EtOH adsorbed on Ru(0001), with a quarter layer of O in hcp hollows (2×2), molecularly adsorbed at 0.99 per nm²
functional: rev-vdW-DF2
shortest bond from adsorbate O to surface Ru: 2.22 Å

O adatom on clean RuAl(110), adsorbate density 1.00 nm^-2
functional: rev-vdW-DF2
shortest bond from adsorbate O to surface Ru: 2.02 Å